Formula	Space group	Case	Functional	Remark	Result
BPtRh2Sc	P4/mmm	-	mBEEF	-	near-Fermi-level density of states (DOS, window half-width ≈ 0.2 eV) 0.055 states/eV per atom
Ni3Sb2	Ibam	in the Pd3Sb2 lattice	r²SCAN	-	average nearest-neighbour interatomic distance 2.606 angstrom; mean bond length between the Ni site and its 10 nearest neighbours 2.843 angstrom
InSc2Ti	P4/mmm	-	r²SCAN	-	mass per unit volume 4.861 g cm⁻³; average nearest-neighbour interatomic distance 3.043 angstrom; unit-cell parameter a 3.310 angstrom; unit-cell parameter c 7.878 angstrom; mean bond length between the Ti site and its 12 nearest neighbours 3.121 angstrom
Ag2O4SiZn	I-4	-	PBEsol	doubtful: the gap is so narrow that the bands may be inverted	CBM effective mass 0.27 m0
MoSe4W	Amm2	-	HSE06+D3	-	mass per unit volume 8.139 g cm⁻³; average nearest-neighbour interatomic distance 2.510 angstrom; unit-cell parameter a 13.14 angstrom; b-axis length 6.537 angstrom; unit-cell parameter c 11.32 angstrom
Ta3MoN2	P3m1	-	HSE06	-	K0 294 GPa
Co2Cu3Mo3	R32	-	LDA	-	near-Fermi-level density of states (DOS, window half-width ≈ 0.2 eV) 0.990 states/eV per atom
GeSiTi	Fdd2	+3% uniaxial deformation along [100]	r²SCAN	-	distance from Si to its farthest first-shell neighbor 2.904 angstrom; mean ε_trans -0.367 %